DFT results

GaAs, Ga–N complex (Ga$_{As}$–N$_{As}$), -1 charge state, S = 1/2, symmetry close to C1
functional: HSE
total arsenic spin population: 0.37 electrons
total gallium spin population: 0.63 electrons
total nitrogen spin population: 0.00 electrons